With DFT (r2SCAN), we obtain for MgZnO2 (Pmc2₁) with 3.12% Ce on the Zn site, 6.6×10²⁰ Ce atoms/cm³ (ordered alloy, periodic array of neutral dopants, at the undoped r2SCAN lattice, site symmetry m) (remark: not checked against measurements) a mean nearest-neighbor distance of Ce of 2.230 Å, a shortest nearest-neighbor distance of Ce of 2.219 Å, a longest nearest-neighbor distance of Ce of 2.261 Å, a displacement of Ce from the lattice site of 0.11 Å, a magnetic moment per dopant of 1.01 μB and a mean nearest-neighbor distance of the replaced atom in the undoped host of 1.982 Å.